Sr4Ir6O19 (space group I23), share: 10 by HSE06 with 10% exact exchange → Eg (HSE06, α = 10%) 0.00 eV